Calculated properties

We ran DFT (PBEsol) on Sc2FeAuC [P4/mmm] (at 4 GPa) and found that its frequency of the lowest Γ-point optical mode (negative values denote imaginary frequencies) is 64.71 cm-1. We ran DFT (r2SCAN) on GaRhS [Pmn21, no. 31] (+2% uniaxial deformation along [010]) and found that its frequency of the lowest Γ-point optical mode (negative values denote imaginary frequencies) is 84.61 cm-1. We ran hybrid DFT (HSE06) on InCuSr2O3S [P4/nmm, no. 129] (+0.8% biaxial strain parallel to (001)) and found that its frequency of the lowest Γ-point optical mode (negative values denote imaginary frequencies) is -62.31 cm-1. We ran hybrid DFT (HSE06) on BaAgGa3 [I4mm] (+2.4% biaxial strain in the (001) plane, other dimensions held) and found that its frequency of the lowest Γ-point optical mode (negative values denote imaginary frequencies) is 62.54 cm-1.